Computed values

Task: estimate the r2SCAN on r2SCAN+rVV10 geometries result for a surface Si atom (bonded to Cl and 2 Si, and to O of the adsorbate; 1.9 Å below the adsorbate-free surface's top heavy atom; one of 2 alike) beside reacted H2O2 (split into H2O (with no bond to the surface) and O (on Si)) on 2×1-reconstructed Si(100) slab with both atoms of every dimer singly Cl-terminated (surface coverage 0.85 nm⁻²) (remark: other products may be lower).
Answer: Bader charge of Si (ground state) 1.62 e, Bader charge of Si (with the core hole, counting its charge) 0.69 e and range of the initial-state Si 2p3/2 shifts over the like atoms (highest less lowest) 0.09 eV

Q: What does r2SCAN on r2SCAN+rVV10 geometries give for a Si atom (in C6H15O3Si; bonded to 3 O, and to O of the surface) of the adsorbed product of the step O-H* + Si(OEt)4 → O-Si(OEt)3* + EtOH on (101) surface of α-cristobalite SiO2 with a single-silanol density of 4.9 nm⁻² (surface coverage 0.61 nm⁻²) (remark: the product may have lower forms)?
A: The Bader charge of Si (ground state) is 3.21 e, the Bader charge of Si (with the core hole, counting its charge) is 3.45 e and the adsorbate's gain of Bader electrons with the core hole (which overstates the charge transfer) is 0.21.